DFT results

1. TiHf2NbSi4 (Pmmm): DFT (PBEsol) longest distance from Si to its first shell of neighbours 3.014 Å
2. Si2N2O (Cmc21), -1% uniaxial strain along [100]: DFT-LDA longest distance from Si to its first shell of neighbours 1.724 Å, mean transverse strain 0.213 %